DFT results

1. Pb2HfTiO6 in P4/mmm, P4/mmm order with 67% unlike pairs: HSE06 hybrid DFT calculated VBM–CBM gap 3.35 eV
2. chromium zirconium titanium nitride (Cr2ZrTiN4) in C2/m, up-up-down spin configuration: r2SCAN meta-GGA calculated VBM–CBM gap 0.00 eV
3. Ag2SiTe3 in Cc: PBEsol+D3(BJ) calculated VBM–CBM gap 0.27 eV
4. ZrSiSe4 in I41/amd: B1WC calculated VBM–CBM gap 1.67 eV
5. W3SeS in Cmcm: r2SCAN meta-GGA calculated VBM–CBM gap 0.00 eV
6. Al6Se3S2 in R-3m: r2SCAN meta-GGA calculated VBM–CBM gap 0.00 eV
7. SrPd4O8 in R-3m, +1.5% biaxial strain in the (0001) plane: r2SCAN meta-GGA calculated VBM–CBM gap 0.00 eV
8. Ag2CdZn3Ga2S8 in P1, +1.5% uniaxial strain along [010]: vdW-DF-cx calculated VBM–CBM gap 1.62 eV
9. tetragonal WO3 in P4/ncc, -1.5% uniaxial strain along [001]: HSE06 hybrid DFT (remark: doubtful: the cell's symmetry or starting geometry may have kept it from a lower structure) calculated VBM–CBM gap 1.70 eV [observed: WO3 (P21/c): band gap 2.8 eV (n-type)]
10. indium tin oxide (In2SnO) in P63/mmc: WC calculated VBM–CBM gap 0.00 eV
11. Fe-Co-Pt compound Fe2CoPt3 in P2/m: HSE06 hybrid DFT calculated VBM–CBM gap 0.00 eV
12. CaSb2RuO6 in R3: rVV10 calculated VBM–CBM gap 0.00 eV
13. InSeCl7 in P1, at 4 GPa: r2SCAN+D3(BJ) calculated VBM–CBM gap 3.05 eV
14. Ruddlesden-Popper Ba2ZrO4 in I4/mmm: DD-RSH-CAM calculated VBM–CBM gap 5.84 eV
15. Yb2O2Te in P-3m1, at 3 GPa: WC calculated VBM–CBM gap 0.00 eV
16. MgTi2O4 in Cmcm, -1.5% biaxial strain in the (001) plane: DFT-LDA calculated VBM–CBM gap 0.00 eV
17. Mn-Fe-Pt-Ni compound Mn5FePt2Ni8 in P-1, -3% biaxial strain parallel to (001): HSEsol calculated VBM–CBM gap 0.00 eV
18. AgTe2O5 in C2/c: HSE06+D3(BJ) calculated VBM–CBM gap 0.00 eV
19. LaInS2 in R-3m, -3% biaxial strain in the (0001) plane: GW (G0W0 from PBEsol) calculated VBM–CBM gap 2.03 eV
20. Te2SeSO8 in Cm: MN15 calculated VBM–CBM gap 6.08 eV
21. Nb2SSeTe2 in P3m1, P3m1 atomic arrangement with 0% mixed pairs: r2SCAN+rVV10 calculated VBM–CBM gap 0.00 eV
22. Co3Cu3Al2 in Amm2: vdW-DF2 calculated VBM–CBM gap 0.00 eV
23. V-Mo compound V3Mo4 in R-3: OFR2 calculated VBM–CBM gap 0.00 eV
24. Mg2Zn2S3Se in C2/m: HSE06 hybrid DFT calculated VBM–CBM gap 1.00 eV